## wurtzite GaN, B substituting for Ga complexed with S substituting for N, charge +1, Cs symmetry, local vibrational mode: the highest of 8
PBEsol at r2SCAN's lattice results
harmonic vibrational frequency: 813 cm-1

## hydroxylated bixbyite In₂O₃(111) surface with a bridging OH density of 3.4 nm⁻², reaction O-H* + InBr3 → O-InBr2* + HBr (first ligand exchange), 1.78 nm² cell
RPBE//r2SCAN+rVV10 results
remark: not checked against measurements
pre-reaction adsorption energy, negative when bound: -0.76 eV
reaction energy with both reactants and products at infinite separation: 0.46 eV
energy change from the separated reactants to the separated products, at the energetically preferred site found: 0.20 eV
E_rxn with the gaseous product still adsorbed, relative to the separated reactants: 0.53 eV
desorption energy of the gaseous product: -0.07 eV